DFT results

crystal & case & functional & remark & result \\
\hline
the reaction SiH3N(CH3)2* → SiH2N(CH3)2* + H* on Si-terminated PtSi(011) (axes b < a < c) precovered with 17.7 Pt per nm² & 1.58 nm² cell & RPBE//rev-vdW-DF2 & the saddle has no imaginary mode on a rigid slab & E$_{a}$,app (from the gas-phase reactant) -0.12 eV \\
cleavage of SiH$_{2}$Cl$_{2}$* into SiH$_{2}$Cl* and Cl* on CsCl-structured RuSi(110) with Ru/Si termination and 12.3 preadsorbed O per nm² & 0.97 nm² of surface per periodic cell & RPBE//rev-vdW-DF2 & the layer has a lower arrangement that the search missed; the surface itself rearranges; the layer rearranges into a higher form than its reference, and a lower one may exist; the search may have missed a lower arrangement of the layer; may include a further rebuilding of the surface; only an estimate, as no saddle converged & E$_{a}$,app (from the gas-phase reactant) 3.00 eV \\
*CH$_{3}$OH → *CH$_{3}$O + *H on Ru(10-15) predosed with oxygen to 8.9 atoms nm⁻² & 1.35 nm² of surface per periodic cell & RPBE//rev-vdW-DF2 & the layer rearranges into a higher form than its reference, and a lower one may exist; the search may have missed a lower arrangement of the layer; any barrier to entering the layer is left out & E$_{a}$,app (from the gas-phase reactant) 1.06 eV \\
the reaction (CH3)2NNH2* → N(CH3)2* + NH2* on Rh(111) precovered with 1.9 (EtCp) per nm² & 1.57 nm² cell & RPBE//rev-vdW-DF2 & any barrier to entering the layer is left out & E$_{a}$,app (from the gas-phase reactant) 0.31 eV \\
the reaction SiHCl3* → SiCl3* + H* on Co/Si-terminated CoSi(100) precovered with 8.5 Cl per nm² & 1.17 nm² cell & rev-vdW-DF2 & this method missed its lab check on clean surfaces' barriers; the layer rearranges into a higher form than its reference, and a lower one may exist; any barrier to entering the layer is left out & E$_{a}$,app (from the gas-phase reactant) 1.56 eV \\
the reaction TiCpCl3* → TiCpCl2* + Cl* on Al-terminated γ-TiAl(110) precovered with 3.7 CH3CH(CH2)CH3 per nm² & 1.37 nm² cell & optB88-vdW//rev-vdW-DF2 & the same calculation in rev-vdW-DF2 missed its lab check on clean surfaces' barriers; the barrier may be too high, as the path starts above the reactants' lowest state; the surface itself rearranges; the layer rearranges into a higher form than its reference, and a lower one may exist; may include a further rebuilding of the surface & E$_{a}$,app (from the gas-phase reactant) 0.02 eV \\
the reaction CH3CH2OH* → CH3CH2O* + H* on Mo(110) precovered with 1.1 PhMe per nm² & 1.75 nm² cell & RPBE//rev-vdW-DF2 & any barrier to entering the layer is left out & E$_{a}$,app (from the gas-phase reactant) 0.25 eV \\
reaction NiCp(NO)* → Ni(NO)* + (Cp)* on Ni/Si-terminated NiSi(111) precovered with 2.6 N(CH3)2 per nm² & 1.16 nm² of surface per periodic cell & rev-vdW-DF2 & this method missed its lab check on clean surfaces' barriers; the layer rearranges into a higher form than its reference, and a lower one may exist; the path may rise further; only an estimate, as no saddle converged & E$_{a}$,app (from the gas-phase reactant) -0.54 eV \\
dissociation of adsorbed HCHO into adsorbed HCO and H on Ir(111) with 1.9 preadsorbed Cp ligands per nm² & 1.61 nm² of surface per periodic cell & rev-vdW-DF2 & this method missed its lab check on clean surfaces' barriers; the layer has a lower arrangement that the search missed; any barrier to entering the layer is left out; the saddle is mainly another motion than the bond's breaking & E$_{a}$,app (from the gas-phase reactant) -0.88 eV \\
dissociation of W(CH$_{3}$)$_{6}$* into W(CH$_{2}$)(CH$_{3}$)$_{5}$* and H* on the Si-terminated (112) surface of tetragonal WSi$_{2}$ precovered with 7.2 H atoms/nm² & 1.24 nm² of surface per periodic cell & r²SCAN+rVV10//rev-vdW-DF2 & the same calculation in rev-vdW-DF2 missed its lab check on clean surfaces' barriers; any barrier to entering the layer is left out; only an estimate, as no saddle converged & E$_{a}$,app (from the gas-phase reactant) 0.05 eV \\
the reaction NiCl2* → NiCl* + Cl* on Si-terminated NiSi2(111) precovered with 6.1 I per nm² & 1.15 nm² cell & optB88-vdW//rev-vdW-DF2 & the same calculation in rev-vdW-DF2 missed its lab check on clean surfaces' barriers; any barrier to entering the layer is left out; further bonds break past the saddle & E$_{a}$,app (from the gas-phase reactant) -2.82 eV \\
the reaction Ru(Me-amd)2(CO)2* → Ru(Me-amd)(CO)2* + Me-amd* on Al-terminated RuAl(100) precovered with 13.6 H per nm² & 1.61 nm² cell, Me-amd: N,N'-dimethylacetamidinate & r²SCAN+rVV10//rev-vdW-DF2 & the same calculation in rev-vdW-DF2 missed its lab check on clean surfaces' barriers; the barrier may be far too high, as the path may not begin at the reactant's lowest pose; any barrier to entering the layer is left out; DFT didn't follow the whole path & E$_{a}$,app (from the gas-phase reactant) -2.55 eV \\
the reaction RhCl(CO)2* → Rh(CO)2* + Cl* on Si-terminated MnP-type RhSi(011) (axes b < a < c) precovered with 20.2 Rh per nm² & 1.58 nm² cell & RPBE//rev-vdW-DF2 & the surface itself rearranges & E$_{a}$,app (from the gas-phase reactant) -2.96 eV \\
dissociation of adsorbed RhCl₃ into adsorbed RhCl₂ and Cl on CH₃CH(CH₂)CH₃-precovered Al/Rh-terminated RhAl(110) (3.0 CH₃CH(CH₂)CH₃/nm²) & periodic surface cell of 1.01 square nanometres & rev-vdW-DF2 & this method missed its lab check on clean surfaces' barriers; the layer rearranges into a higher form than its reference, and a lower one may exist & E$_{a}$,app (from the gas-phase reactant) -4.46 eV; transition-state energy relative to that on the clean surface, both referenced to the gas phase 0.11 eV \\
reaction Ni(Me-amd)2* → Ni(CH3NC(CH3)NCH2)(Me-amd)* + H* on Al/Ni-terminated NiAl(110) precovered with 12.2 Al per nm² & 1.64 nm² cell, Me-amd: N,N'-dimethylacetamidinate & optB88-vdW//rev-vdW-DF2 & the same calculation in rev-vdW-DF2 missed its lab check on clean surfaces' barriers; the surface itself rearranges & E$_{a}$,app (from the gas-phase reactant) -3.21 eV \\